Calculated properties

[r²SCAN+rVV10] a-Si0.68B0.32O0.736N0.736 (remark: a learned potential made the glass): longitudinal speed of sound = 7.85 km/s, transverse speed of sound = 4.47 km/s
[r²SCAN+rVV10] a-Si0.57Al0.24Zr0.1B0.09O1.427N0.272 (remark: a learned potential made the glass): longitudinal speed of sound = 6.51 km/s, transverse speed of sound = 3.74 km/s
[r²SCAN+rVV10] amorphous Si71B21Ca8 oxynitride with 20% N (remark: a learned potential made the glass): longitudinal speed of sound = 6.06 km/s, transverse speed of sound = 3.60 km/s
[r²SCAN+rVV10] amorphous 25.9Nb2O5·50.3WO3·14La2O3·9.8SiO2 (remark: a learned potential made the glass): longitudinal speed of sound = 3.38 km/s, transverse speed of sound = 1.88 km/s
[r²SCAN+rVV10] a-Si0.55B0.45O0.71N0.71 (remark: a learned potential made the glass; the cells have voids): longitudinal speed of sound = 7.87 km/s, transverse speed of sound = 4.56 km/s